{"compound": "one Ru atom on free-standing monolayer 1H-NbS2 with one S vacancy in the upper face", "system": "at the transition state for passing through", "method": "rev-vdW-DF2", "deformation energy of the sheet [eV]": 3.24}
{"compound": "gas-phase dissociative electron attachment e⁻ + SiMe2(iPr) → SiMe(iPr)⁻ + CH3", "method": "CCSD(T)//ωB97X-D3(BJ)", "remark": "not checked against measurements", "thermodynamic energy threshold E_thr at 0 K [eV]": 2.08}
{"compound": "bare TiSi₂(001) in the C54 phase", "system": "reaction HfCl4 → HfCl4* (between the inhibitors) at a full inhibitor layer of bis(dimethylamino)dimethylsilane (bound by SiMe2(NMe2)2 → SiC4H12N* + C2H6N*; 1.3 per nm²), A = 1.57 nm², P = 10 Pa", "method": "transition-state theory on optB88-vdW//r2SCAN+rVV10", "remark": "not checked against measurements; from a constrained structure, not a true saddle; the slab has a lower form; the top may be a constrained point on the way into the layer; with estimated vibrations", "log10(k/s⁻¹) from the adsorbed state at 250 °C": 11.6}
{"compound": "Mo(110) (clean surface)", "system": "ordered monolayer of the phosphonic acid C10H6F17O3P (R-PO(OH)2 → RPO3H* + ½ H2, R = 1H,1H,2H,2H-perfluorodecyl), 3.58 molecules per square nanometre, with 1 in the computational cell", "method": "rev-vdW-DF2", "remark": "not checked against measurements", "energy change per molecule on reaction of the gas with the uncoated surface (negative if energy is released) [eV]": -3.36, "area-normalised energy of reaction between the uncoated substrate and the vapour (negative when exothermic) [eV/nm²]": -12.0, "work function Φ of the uncoated substrate [eV]": 4.86}